Relaxed structures from a DFT study of these cases:
- an N vacancy with added H near the interface of Si3N4 on Si(001)
- an N vacancy near the interface of Si3N4 on Si(001)

They can include metastable forms and reference structures, such as a clean host or a free molecule. Learned potentials proposed many of the starting structures, and made any amorphous part.

A periodic cell (H19N71Si163, charge +1, net moment 1 μB), relaxed in r2SCAN:
253
Lattice="11.5491 0 0 0 11.5491 0 0.5542 0.4135 28.1478" pbc="T T T"
N 11.362 5.034 0.035
Si 6.557 8.952 0.068
N 6.544 10.641 0.101
H 0.071 5.996 0.222
N 4.01 3.951 0.412
N 4.151 0.24 0.546
Si 9.698 0.465 0.79
Si 9.904 4.555 0.961
Si 9.708 8.458 0.981
Si 2.454 3.488 1.119
Si 5.607 3.807 1.188
Si 2.546 11.539 1.231
Si 2.808 7.744 1.327
Si 5.638 11.43 1.398
Si 5.202 7.836 1.553
Si 9.961 2.374 2.212
Si 2.119 5.682 2.339
Si 9.765 6.381 2.371
Si 5.878 5.806 2.503
Si 9.626 10.21 2.478
Si 5.982 1.934 2.565
Si 2.168 9.658 2.576
Si 2.268 1.831 2.687
Si 5.718 9.694 2.922
Si 8.029 2.172 3.72
Si 0.184 6.063 3.702
Si 0.204 2.159 3.78
Si 7.87 6.051 3.772
Si 0.102 9.896 3.765
Si 3.965 5.778 3.889
Si 7.825 9.858 3.955
Si 4.143 1.941 4.05
Si 3.846 9.744 4.222
Si 0.194 4.115 5.111
Si 7.938 4.083 5.122
Si 0.178 7.936 5.142
Si 0.178 0.236 5.191
Si 7.901 0.281 5.228
Si 7.861 7.892 5.243
Si 4.057 3.934 5.306
Si 3.964 7.71 5.325
Si 4.017 0.133 5.495
Si 9.843 4.064 6.52
Si 9.826 0.193 6.598
Si 2.076 4.037 6.57
Si 6.032 4.036 6.57
Si 5.947 7.847 6.615
Si 2.036 7.854 6.62
Si 9.824 7.866 6.555
Si 2.026 0.209 6.693
Si 6.025 0.194 6.693
Si 9.836 2.157 7.924
Si 9.838 5.954 7.941
Si 9.837 9.781 7.946
Si 2.06 2.158 7.996
Si 5.999 2.152 7.994
Si 2.078 5.938 7.969
Si 5.992 5.935 7.974
Si 2.093 9.776 7.984
Si 6.002 9.768 7.995
Si 4.03 2.159 9.309
Si 7.939 2.154 9.329
Si 0.188 5.935 9.348
Si 7.92 5.948 9.323
Si 4.034 5.96 9.303
Si 4.044 9.785 9.325
Si 7.935 9.755 9.35
Si 11.71 2.156 9.364
Si 0.193 9.753 9.36
Si 4.046 0.196 10.621
Si 7.943 0.195 10.63
Si 11.748 0.18 10.643
Si 4.03 4.07 10.7
Si 7.924 4.065 10.733
Si 7.932 7.826 10.738
Si 4.053 7.852 10.715
Si 11.751 4.066 10.761
Si 0.215 7.822 10.756
Si 5.995 0.228 11.934
Si 2.128 0.214 11.987
Si 9.851 11.694 12.012
Si 2.147 4.078 12.123
Si 5.958 4.084 12.051
Si 9.841 4.065 12.12
Si 2.152 7.827 12.138
Si 5.985 7.845 12.084
Si 9.847 7.767 12.131
Si 5.949 2.124 13.329
Si 9.905 2.078 13.343
Si 2.103 9.852 13.348
Si 6.015 9.873 13.285
Si 2.183 2.108 13.397
Si 9.815 9.75 13.361
Si 5.957 5.938 13.526
Si 2.2 5.932 13.626
Si 9.874 5.897 13.637
Si 7.925 2.033 14.557
Si 4.082 10.027 14.582
Si 11.819 2.067 14.736
Si 7.891 9.755 14.702
Si 11.721 9.778 14.717
Si 4.089 2.167 14.791
Si 7.861 5.845 14.929
Si 0.298 5.846 15.06
Si 4.127 5.922 15.081
Si 4.133 8.214 15.972
Si 7.9 11.737 15.961
Si 4.014 0.264 16.148
Si 7.996 3.756 16.106
Si 11.659 11.695 16.063
Si 7.755 7.868 16.157
Si 11.801 7.942 16.222
Si 0.429 3.776 16.365
Si 4.094 3.778 16.543
H 9.629 9.794 17.185
Si 9.717 8.298 17.317
Si 2.282 8.681 17.313
Si 9.723 0.709 17.358
Si 9.927 3.218 17.364
Si 2.002 11.661 17.429
Si 6.041 11.709 17.375
Si 5.896 8.554 17.492
Si 6.251 3.235 17.613
H 2.7 6.486 17.808
Si 2.22 2.989 17.89
N 6.083 10.154 18.208
N 2.112 10.118 18.323
N 6.298 1.557 18.445
N 2.741 7.271 18.477
N 1.638 1.399 18.58
N 5.651 7.45 18.844
N 9.836 4.141 18.935
N 6.7 4.352 18.944
H 6.414 6.779 18.934
H 6.868 10.12 18.873
H 11.531 7.488 19.001
N 4.098 5.081 19.365
Si 4.212 6.771 19.437
N 1.204 5.442 19.548
Si 1.302 7.132 19.543
N 11.091 9.852 19.529
Si 9.915 11.147 19.472
Si 9.783 8.675 19.626
Si 8.248 4.095 19.687
Si 1.194 10.019 19.817
Si 2.562 4.325 19.853
Si 11.314 4.506 19.864
Si 0.728 1.334 20.061
Si 6.412 1.675 20.178
Si 5.435 4.313 20.17
N 8.716 10.057 20.15
N 10.638 0.857 20.355
H 10.004 1.644 20.461
N 0.52 3.03 20.514
N 1.701 8.533 20.519
N 7.822 2.602 20.607
N 5.13 2.718 20.706
H 4.021 10.446 20.731
H 6.232 8.771 20.842
N 1.509 11.414 20.866
N 9.259 7.736 21.012
N 8.348 5.041 21.135
N 3.876 7.109 21.11
N 5.87 0.481 21.434
N 10.915 5.116 21.443
N 2.938 4.36 21.633
N 5.656 5.167 21.643
Si 3.013 8.469 21.606
Si 8.357 9.189 21.625
H 6.402 5.843 21.724
N 6.61 9.153 21.712
N 3.88 10.161 21.712
Si 9.531 6.15 21.759
Si 11.231 3.473 22.008
Si 8.292 3.559 21.995
Si 4.867 1.772 22.123
Si 4.084 5.659 22.128
Si 2.554 11.454 22.244
N 3.152 1.527 22.271
Si 5.733 10.511 22.272
N 9.78 2.744 22.354
H 11.53 8.84 22.497
Si 2.465 3.085 22.731
H 11.011 11.593 22.801
N 11.303 8.012 23.034
N 0.801 2.949 23.144
N 2.443 8.247 23.115
N 8.947 9.519 23.25
N 9.273 6.43 23.471
N 7.989 3.78 23.7
N 8.21 0.918 23.824
N 5.414 1.996 23.773
N 4.133 5.954 23.835
Si 1.143 7.488 23.85
N 10.891 11.502 23.811
Si 9.103 2.388 23.887
Si 9.823 8.078 23.86
N 2.131 10.869 23.852
N 1.369 5.829 23.951
N 6.03 10.792 23.963
Si 9.224 11.064 24.179
N 3.066 3.52 24.256
H 0.543 5.332 24.263
H 4.396 7.896 24.306
Si 6.576 0.867 24.418
Si 2.669 9.284 24.447
Si 8.359 5.306 24.487
Si 2.775 5.186 24.688
N 4.311 8.822 24.715
Si 11.974 2.74 24.798
N 6.996 6.28 24.837
Si 0.786 11.553 24.792
Si 5.432 5.649 24.938
N 10.273 2.5 25.05
Si 4.431 2.789 25.011
N 1.4 8.411 25.329
Si 5.581 9.755 25.305
N 1.276 1.5 25.527
N 10.1 8.397 25.569
N 5.19 4.145 25.711
N 11.94 4.116 25.809
N 8.798 10.828 25.848
N 9.088 4.865 26.003
N 11.904 10.7 26.15
N 6.566 1.002 26.152
Si 10.309 3.73 26.217
N 3.903 1.746 26.278
N 6.971 8.83 26.255
Si 11.658 9.023 26.279
N 2.779 5.323 26.417
Si 6.728 7.062 26.4
Si 8.808 9.217 26.362
N 5.14 6.526 26.495
N 4.728 10.601 26.486
Si 2.289 1.729 26.936
Si 5.02 0.654 26.977
Si 4.41 5.061 27.013
H 4.088 10.036 27.031
Si 7.994 11.94 27.019
Si 1.382 4.581 27.108
H 10.329 3.268 27.603
N 7.751 6.57 27.641
Si 8.552 5.073 27.671
Si 11.992 11.079 27.833
N 9.03 1.339 27.873
N 2.025 3.199 27.906
H 8.325 7.304 28.05
H 2.992 8.344 28.039
N 11.595 9.244 28.034
N 2.031 11.895 27.986
H 7.724 2.973 28.109
N 7.374 3.938 28.142
N 8.829 8.987 28.065

A periodic cell (H19N71Si163), relaxed in r2SCAN:
253
Lattice="11.5491 0 0 0 11.5491 0 0.5542 0.4135 28.1478" pbc="T T T"
N 6.834 3.532 0.008
N 11.375 5.04 0.057
Si 6.571 8.958 0.063
N 6.559 10.647 0.114
H 0.078 6.003 0.242
N 4.022 3.949 0.437
N 4.16 0.243 0.561
Si 9.708 0.47 0.797
Si 9.912 4.557 0.97
Si 9.722 8.469 0.978
Si 2.462 3.486 1.131
Si 5.621 3.806 1.202
Si 2.551 11.539 1.234
Si 2.815 7.739 1.322
Si 5.647 11.428 1.408
Si 5.211 7.837 1.548
Si 9.966 2.374 2.22
Si 2.122 5.678 2.338
Si 9.769 6.385 2.373
Si 5.882 5.808 2.507
Si 9.631 10.211 2.482
Si 5.989 1.929 2.573
Si 2.168 9.652 2.571
Si 2.267 1.825 2.693
Si 5.72 9.687 2.925
Si 8.033 2.165 3.726
Si 0.185 6.055 3.701
Si 0.204 2.149 3.787
Si 7.873 6.047 3.773
Si 0.104 9.887 3.766
Si 3.964 5.771 3.886
Si 7.828 9.849 3.955
Si 4.143 1.932 4.051
Si 3.843 9.736 4.218
Si 0.191 4.106 5.112
Si 7.935 4.077 5.123
Si 0.175 7.925 5.141
Si 0.174 0.224 5.196
Si 7.898 0.27 5.23
Si 7.857 7.884 5.244
Si 4.05 3.925 5.302
Si 3.953 7.7 5.317
Si 4.009 0.123 5.492
Si 9.839 4.049 6.519
Si 9.819 0.175 6.602
Si 2.07 4.024 6.571
Si 6.023 4.023 6.564
Si 2.029 7.841 6.619
Si 5.933 7.833 6.602
Si 9.82 7.85 6.553
Si 2.021 0.196 6.695
Si 6.016 0.181 6.687
Si 9.826 2.142 7.924
Si 9.83 5.937 7.938
Si 9.825 9.759 7.948
Si 2.05 2.145 7.997
Si 5.986 2.138 7.987
Si 2.067 5.924 7.968
Si 5.974 5.923 7.96
Si 5.98 9.749 7.978
Si 2.081 9.76 7.983
Si 4.02 2.142 9.31
Si 7.922 2.134 9.32
Si 4.022 5.942 9.3
Si 7.9 5.926 9.302
Si 11.727 5.918 9.349
Si 7.904 9.721 9.329
Si 4.032 9.767 9.321
Si 11.7 2.138 9.365
Si 11.731 9.735 9.361
Si 4.031 0.176 10.62
Si 7.912 0.158 10.597
Si 11.736 0.16 10.645
Si 4.016 4.054 10.7
Si 7.896 4.051 10.715
Si 4.038 7.833 10.711
Si 7.898 7.795 10.721
Si 11.737 4.048 10.76
Si 11.749 7.804 10.756
Si 5.984 0.198 11.925
Si 2.117 0.197 11.992
Si 9.809 11.653 11.971
Si 2.133 4.053 12.125
Si 5.941 4.053 12.054
Si 9.808 4.052 12.094
Si 2.142 7.814 12.135
Si 5.962 7.803 12.09
Si 9.809 7.755 12.104
Si 9.828 2.042 13.268
Si 5.913 2.089 13.323
Si 9.799 9.729 13.346
Si 6.013 9.838 13.272
Si 2.159 2.086 13.41
Si 2.101 9.832 13.352
Si 2.18 5.916 13.619
Si 5.922 5.893 13.554
Si 9.832 5.895 13.601
Si 7.891 2.018 14.545
Si 11.727 2.037 14.643
Si 4.099 9.972 14.577
Si 7.884 9.745 14.701
Si 11.702 9.749 14.703
Si 4.064 2.128 14.818
Si 7.843 5.833 14.933
Si 11.793 5.899 14.999
Si 4.086 5.901 15.121
Si 4.142 8.186 15.998
Si 7.895 11.734 15.963
Si 11.657 11.687 16.004
Si 7.954 3.736 16.106
Si 4.023 11.748 16.138
Si 11.8 3.805 16.181
Si 7.773 7.861 16.16
Si 11.844 7.946 16.241
Si 4.079 3.783 16.549
Si 2.021 2.609 17.166
H 9.639 9.777 17.178
Si 9.739 0.692 17.336
Si 9.745 8.281 17.313
Si 9.887 3.204 17.354
Si 2.348 8.615 17.402
Si 1.992 11.657 17.374
Si 6.04 11.699 17.383
Si 5.921 8.541 17.501
Si 6.227 3.244 17.637
N 6.104 10.146 18.214
N 2.086 10.13 18.313
N 1.566 1.428 18.514
N 6.264 1.565 18.461
N 2.812 7.395 18.562
N 5.692 7.438 18.845
N 9.878 4.144 18.917
H 6.418 6.727 18.89
H 6.884 10.112 18.883
N 6.731 4.359 18.955
H 11.598 7.422 18.993
N 4.153 5.109 19.408
Si 4.192 6.821 19.387
H 2.734 3.062 19.506
N 1.301 5.388 19.537
Si 1.403 7.117 19.502
N 11.09 9.857 19.533
Si 9.921 11.15 19.463
Si 9.793 8.68 19.621
Si 8.293 4.094 19.676
Si 1.201 10.019 19.815
Si 11.378 4.5 19.855
Si 0.727 1.362 20.03
Si 2.683 4.412 20.018
N 8.713 10.062 20.139
Si 6.426 1.702 20.194
Si 5.494 4.373 20.215
N 10.638 0.862 20.342
H 10.003 1.646 20.452
N 0.502 3.026 20.534
N 7.866 2.598 20.599
N 1.632 8.541 20.59
H 4.024 10.462 20.731
N 5.196 2.78 20.77
N 1.528 11.452 20.842
H 6.226 8.768 20.863
N 9.276 7.75 21.022
N 8.384 5.041 21.124
N 3.91 7.147 21.121
N 10.95 5.14 21.428
N 5.877 0.508 21.452
Si 2.999 8.481 21.601
Si 8.362 9.204 21.618
N 5.716 5.234 21.692
H 6.439 5.94 21.733
N 6.614 9.172 21.72
N 3.882 10.191 21.716
N 2.992 4.454 21.755
Si 9.559 6.158 21.75
Si 11.248 3.49 22.007
Si 8.315 3.568 21.991
Si 4.888 1.806 22.148
Si 4.145 5.746 22.175
Si 2.561 11.493 22.226
N 3.169 1.571 22.289
Si 5.73 10.529 22.273
N 9.8 2.76 22.372
H 11.551 8.72 22.355
Si 2.493 3.13 22.775
H 11.024 11.592 22.799
N 11.325 8.022 23.052
N 2.473 8.253 23.131
N 0.822 2.997 23.161
N 8.955 9.538 23.247
N 9.278 6.443 23.466
N 8.002 3.798 23.702
N 8.221 0.938 23.838
N 5.427 2.018 23.803
Si 9.837 8.096 23.847
N 2.14 10.894 23.844
N 10.9 11.524 23.81
Si 9.118 2.409 23.895
N 4.167 5.994 23.891
Si 1.165 7.51 23.861
N 1.391 5.856 23.998
N 6.039 10.809 23.971
Si 9.235 11.08 24.177
N 3.079 3.543 24.312
H 0.564 5.354 24.292
H 4.4 7.911 24.334
Si 6.587 0.882 24.43
Si 2.682 9.31 24.442
Si 8.375 5.322 24.487
Si 2.801 5.218 24.721
N 4.321 8.841 24.738
Si 11.991 2.764 24.806
Si 0.796 11.571 24.787
N 7.019 6.296 24.868
Si 4.45 2.808 25.042
Si 5.46 5.665 24.977
N 10.289 2.516 25.06
N 1.418 8.44 25.338
Si 5.593 9.773 25.311
N 1.288 1.516 25.532
N 10.114 8.41 25.564
N 5.214 4.16 25.748
N 11.953 4.131 25.832
N 8.811 10.841 25.851
N 9.101 4.876 26.011
N 11.905 10.723 26.15
N 6.579 1.011 26.168
Si 10.323 3.742 26.228
N 3.918 1.756 26.301
N 6.988 8.844 26.27
Si 11.669 9.044 26.274
Si 6.754 7.075 26.427
Si 8.825 9.23 26.359
N 2.798 5.347 26.455
N 5.17 6.537 26.541
N 4.751 10.611 26.505
Si 2.299 1.74 26.94
Si 8.006 0.398 27.026
Si 5.034 0.664 26.992
Si 4.428 5.076 27.044
H 4.09 10.049 27.026
Si 1.397 4.594 27.126
H 10.334 3.274 27.613
Si 8.568 5.079 27.678
N 7.78 6.583 27.667
Si 12.001 11.091 27.833
N 9.04 1.346 27.884
N 2.036 3.205 27.918
H 2.997 8.338 28.036
N 11.607 9.258 28.032
N 2.041 11.902 27.988
H 7.736 2.98 28.113
H 8.365 7.311 28.065
N 8.846 9.001 28.065

A periodic cell (H19N71Si163, charge +2), relaxed in r2SCAN:
253
Lattice="11.5491 0 0 0 11.5491 0 0.5542 0.4135 28.1478" pbc="T T T"
N 6.869 3.544 0.034
N 11.398 5.036 0.103
Si 6.575 8.967 0.062
N 6.553 10.657 0.124
H 0.118 5.991 0.308
N 4.047 3.957 0.503
N 4.159 0.218 0.589
Si 9.72 0.463 0.82
Si 9.924 4.554 0.986
Si 9.729 8.482 0.976
Si 2.484 3.468 1.162
Si 5.659 3.807 1.233
Si 2.544 11.526 1.238
Si 2.814 7.727 1.324
Si 5.648 11.419 1.432
Si 5.212 7.834 1.544
Si 9.969 2.372 2.229
Si 2.124 5.668 2.349
Si 9.763 6.393 2.375
Si 5.89 5.814 2.518
Si 9.634 10.207 2.495
Si 5.996 1.92 2.588
Si 2.158 9.638 2.571
Si 2.263 1.804 2.709
Si 5.718 9.673 2.936
Si 8.037 2.158 3.732
Si 0.179 6.049 3.698
Si 0.2 2.143 3.794
Si 7.873 6.05 3.778
Si 0.1 9.878 3.77
Si 3.966 5.769 3.892
Si 7.824 9.842 3.958
Si 4.143 1.925 4.058
Si 3.834 9.729 4.218
Si 0.177 4.103 5.109
Si 7.923 4.075 5.118
Si 0.16 7.917 5.136
Si 0.161 0.216 5.194
Si 7.888 0.264 5.227
Si 7.848 7.881 5.247
Si 4.038 3.921 5.303
Si 3.943 7.695 5.323
Si 3.998 0.114 5.494
Si 9.822 4.044 6.511
Si 9.805 7.844 6.547
Si 9.804 0.165 6.595
Si 2.053 4.018 6.563
Si 6.012 4.019 6.56
Si 2.009 7.831 6.61
Si 5.926 7.829 6.605
Si 2.004 0.19 6.687
Si 6.006 0.174 6.683
Si 9.801 2.134 7.908
Si 9.805 5.932 7.925
Si 9.799 9.751 7.938
Si 2.023 2.139 7.985
Si 5.964 2.133 7.977
Si 2.038 5.917 7.957
Si 5.956 5.916 7.959
Si 5.964 9.748 7.98
Si 2.048 9.752 7.966
Si 3.993 2.136 9.29
Si 7.901 2.126 9.307
Si 11.666 2.128 9.345
Si 3.993 5.939 9.279
Si 7.885 5.921 9.3
Si 11.693 5.909 9.332
Si 7.89 9.718 9.334
Si 11.697 9.723 9.344
Si 3.998 9.754 9.292
Si 3.987 0.16 10.58
Si 7.893 0.164 10.598
Si 11.686 11.699 10.618
Si 7.876 4.037 10.704
Si 11.689 4.036 10.737
Si 3.982 4.052 10.671
Si 3.992 7.83 10.687
Si 7.866 7.79 10.719
Si 11.7 7.795 10.735
Si 2.069 11.721 11.942
Si 5.934 11.704 11.88
Si 5.91 4.056 12.018
Si 9.792 11.653 11.992
Si 9.781 4.041 12.105
Si 2.086 4.057 12.077
Si 2.087 7.811 12.102
Si 5.91 7.797 12.062
Si 9.775 7.756 12.104
Si 5.893 2.062 13.229
Si 9.791 2.044 13.314
Si 2.112 2.078 13.325
Si 2.031 9.827 13.319
Si 5.969 9.816 13.259
Si 9.747 9.725 13.357
Si 5.88 5.894 13.518
Si 2.103 5.907 13.574
Si 9.766 5.892 13.595
Si 7.806 1.962 14.521
Si 4.027 9.922 14.525
Si 11.75 2.027 14.661
Si 4.037 2.071 14.675
Si 7.825 9.7 14.704
Si 11.657 9.761 14.701
Si 7.774 5.848 14.924
Si 4.012 5.893 15.03
Si 11.733 5.931 14.98
Si 7.762 3.718 16.014
Si 4.055 8.14 15.958
Si 4.04 11.728 16.043
Si 7.816 11.682 15.956
Si 11.599 11.692 16.036
Si 11.654 3.854 16.187
Si 7.711 7.844 16.207
Si 11.748 7.971 16.244
Si 4.069 3.739 16.37
H 9.59 9.854 17.106
Si 9.652 3.18 17.242
Si 9.643 0.709 17.313
Si 1.984 3.067 17.334
Si 2.04 11.624 17.277
Si 9.68 8.373 17.351
Si 2.271 8.558 17.366
Si 5.99 11.629 17.412
Si 5.794 8.445 17.488
Si 6.099 3.15 17.623
N 2.137 10.144 18.227
N 5.992 10.057 18.21
N 1.808 1.588 18.288
N 6.207 1.505 18.467
N 2.584 7.274 18.515
N 5.445 7.236 18.698
N 9.473 4.122 18.766
N 6.418 4.304 18.928
H 6.716 10.023 18.936
H 6.246 6.678 18.971
H 11.398 7.301 19.015
Si 10.938 4.872 19.363
Si 3.981 6.684 19.39
N 3.731 4.925 19.477
N 11.163 10.038 19.502
Si 10.015 11.341 19.479
Si 1.224 7.278 19.568
Si 9.834 8.869 19.65
Si 7.981 4.128 19.652
Si 1.032 1.446 19.846
Si 1.3 10.144 19.774
N 10.894 1.193 20.041
H 10.299 2.012 19.953
Si 6.359 1.674 20.234
Si 5.178 4.224 20.188
N 8.834 10.268 20.242
N 1.595 8.688 20.543
N 7.742 2.669 20.604
N 1.242 3.132 20.601
Si 2.369 4.715 20.561
N 4.998 2.637 20.71
N 1.707 11.596 20.711
N 1.621 6.225 20.813
H 4.036 10.298 20.879
N 8.284 5.12 21.047
N 9.265 7.853 20.971
N 10.824 5.117 21.135
H 6.141 8.683 21.06
H 1.922 2.623 21.216
N 4.057 7.1 21.155
H 6.513 5.68 21.489
Si 2.509 7.671 21.538
N 6.005 0.585 21.559
N 5.7 5.085 21.593
Si 8.362 9.307 21.638
Si 9.484 6.225 21.665
N 6.636 9.263 21.735
Si 8.337 3.626 21.932
Si 11.326 3.628 21.914
N 4.001 10.428 21.892
N 3.143 4.419 22.035
Si 4.887 1.804 22.22
Si 2.669 11.495 22.241
N 9.877 2.852 22.254
Si 4.307 5.741 22.285
Si 5.71 10.595 22.327
N 3.152 1.615 22.455
H 11.603 8.81 22.545
H 11.05 11.525 22.793
Si 2.556 3.144 23.037
N 11.308 7.988 23.059
N 2.407 8.068 23.114
N 0.833 3.135 23.164
N 8.974 9.575 23.259
N 9.261 6.46 23.397
N 8.068 3.823 23.637
N 8.252 0.98 23.823
Si 9.177 2.429 23.81
Si 9.818 8.115 23.847
N 2.084 10.84 23.778
N 10.903 11.553 23.799
N 5.452 2.083 23.854
N 4.256 5.988 23.979
Si 1.098 7.453 23.966
N 6.073 10.857 24.022
N 1.369 5.816 24.145
Si 9.241 11.115 24.191
H 4.455 7.931 24.252
Si 2.682 9.258 24.305
Si 6.62 0.919 24.458
Si 8.407 5.333 24.471
N 3.074 3.57 24.552
H 0.628 5.306 24.629
N 4.324 8.854 24.656
Si 11.999 2.786 24.811
Si 2.847 5.278 24.828
Si 0.805 11.562 24.773
N 7.065 6.303 24.903
N 10.307 2.544 25.009
Si 5.524 5.662 25.082
Si 4.503 2.822 25.16
N 1.421 8.471 25.331
Si 5.579 9.782 25.298
N 1.32 1.517 25.485
N 10.11 8.421 25.561
N 11.961 4.1 25.906
N 5.264 4.171 25.86
N 8.819 10.87 25.857
N 9.121 4.88 25.994
N 11.89 10.747 26.147
N 6.595 1.032 26.197
Si 10.314 3.722 26.233
N 3.948 1.72 26.341
N 7.005 8.859 26.275
Si 11.676 9.068 26.274
Si 8.831 9.255 26.363
Si 6.809 7.101 26.464
N 4.76 10.578 26.529
N 2.822 5.42 26.556
N 5.228 6.557 26.611
Si 2.318 1.732 26.934
Si 8.014 0.411 27.049
Si 5.06 0.624 27.025
H 4.069 10.027 27.02
Si 4.455 5.116 27.132
Si 1.425 4.594 27.181
H 10.252 3.218 27.599
Si 8.602 5.082 27.679
N 7.844 6.6 27.69
Si 12.002 11.099 27.835
N 9.05 1.342 27.915
N 2.08 3.196 27.927
H 2.989 8.322 28.04
N 11.615 9.27 28.031
N 2.039 11.902 27.985
H 7.761 2.988 28.129
H 8.433 7.32 28.093
N 8.856 9.033 28.069
